Simulation summary

ScIr2SiB in I4mm by r2SCAN -> Si–B nearest-neighbor distance 2.12 Å, Ir–B nearest-neighbor distance 2.21 Å, Sc–Ir nearest-neighbor distance 2.91 Å
C16H22Cl2N2O6PdS2 in P-1 by r²SCAN+rVV10 -> H–O nearest-neighbor distance 1.04 Å, H–C nearest-neighbor distance 1.08 Å, C–O nearest-neighbor distance 1.22 Å, N–C nearest-neighbor distance 1.34 Å, shortest C–C distance 1.38 Å, O–S nearest-neighbor distance 1.53 Å
Be1 F5 Rb3 in I4/mcm by r2SCAN -> conduction-band effective mass 0.50 m_0
Cu1 Ir1 Mg2 in P4/mmm by r2SCAN -> principal EFG component V_zz at the Mg site 1.79 ×10²¹ V/m², η of the EFG at Mg 0.82, magnitude of C_Q(Mg) 8.61 MHz, maximum magnesium nuclear quadrupole resonance (NQR) frequency 2.34 MHz, principal EFG component V_zz at the Cu site 4.83 ×10²¹ V/m², η of the EFG at Cu 0.00
K1 Sb1 Sn1 Te3 in P2_1/m by r²SCAN+rVV10 -> principal EFG component V_zz at the K site -0.82 ×10²¹ V/m², η of the EFG at K 0.15, magnitude of C_Q(K) 1.20 MHz, maximum potassium nuclear quadrupole resonance (NQR) frequency 0.600 MHz, principal EFG component V_zz at the Sn site -9.53 ×10²¹ V/m², η of the EFG at Sn 0.01
C5H8BF3N2 in P2_1/m by r²SCAN+rVV10 -> average Bader charge of C 0.40 e, average Bader charge of H 0.11 e, average Bader charge of B 2.42 e, average Bader charge of N -1.33 e, average Bader charge of F -0.86 e
Sc2 Se3 in R-3m by r²SCAN+rVV10 -> conduction-band effective mass 0.71 m_0
Ba6 N1 P2 S1 in P2_1/c by r²SCAN+rVV10 -> formation energy from the elements -1.25 eV atom⁻¹